crystal  space group  system  method  remark  result
Sn on W's site beside a vacancy of S in free-standing monolayer 2H-WS2  -  -  HSE06  a charge is only barely stable  most positive stable charge state 1 e; lowest stable charge state -2 e
ferroelectric LiTaO3  #161  W dopant on a Ta site  r2SCAN with HSE06 band edges  a further charge may be stable  highest stable charge state 1 e; minimum stable charge state -2 e
As2Se3  #12  Ge dopant on a Se site, on the 4i site with 3 As neighbours at a mean 2.64 Å  DD-RSH-CAM  a further charge may be stable; a lower state may be missing; this method missed its lab check  highest stable charge state 0.00 e; minimum stable charge state -2 e
ordered Hf0.5Zr0.5O2  #4  As dopant on an O site, an ordered alloy, on the 2a site with 2 Zr + 1 Hf + 1 O neighbours at a mean 2.21 Å  DD-RSH-CAM  a further charge may be stable; this method missed its lab check  highest stable charge state 7 e; minimum stable charge state -1 e
CaF2  Fm-3m  interstitial H  DD-RSH-CAM  this method missed its lab check  highest stable charge state 1 e; minimum stable charge state -1 e
B-Nb2O5  -  P dopant on a Nb site  r2SCAN with HSE06 band edges  the carriers may be the host's own; a charge may not be stable  highest stable charge state 4 e
zinc-blende BN  -  Sn dopant on a B site  r2SCAN with HSE06 band edges  a further charge may be stable; this method missed its lab check  highest stable charge state 1 e; minimum stable charge state 0.00 e
ordered Ga0.125Al0.875N  #8  Bi dopant on a Ga site, an ordered alloy  r2SCAN with HSE06 band edges  -  highest stable charge state 2 e
corundum (Al2O3)  -  As dopant on an Al site  DD-RSH-CAM  a further charge may be stable  highest stable charge state 2 e; minimum stable charge state -4 e
hexagonal La2O3  #164  Sr dopant on a La site  DD-RSH-CAM  this method missed its lab check  highest stable charge state 2 e; minimum stable charge state -1 e
alpha-Si3N4  -  Cr at an interstitial site  HSE06  a lower state may be missing; this method missed its lab check  highest stable charge state 2 e; minimum stable charge state -3 e
zinc-blende Ge0.5Si0.5  -  Na at an interstitial site  HSE06  a lower state may be missing; this method missed its lab check  highest stable charge state 1 e; minimum stable charge state 0.00 e
CuAu-I Ga0.5Al0.5As  -  N at an interstitial site, an ordered alloy  DD-RSH-CAM  a lower state may be missing; this method missed its lab check  highest stable charge state 1 e; minimum stable charge state -1 e
ZnInGaO4  #160  K dopant on an In site  r2SCAN with HSE06 band edges  a further charge may be stable  highest stable charge state 0.00 e; minimum stable charge state -2 e
zinc-blende AlP  -  Sn dopant on an Al site  DD-RSH-CAM  a further charge may be stable; this method missed its lab check  highest stable charge state 1 e; minimum stable charge state 0.00 e
wurtzite ZnO  P63mc  Na on Zn's site  r2SCAN with HSE06 band edges  a further charge may be stable; this method missed its lab check  highest stable charge state 0.00 e; minimum stable charge state -1 e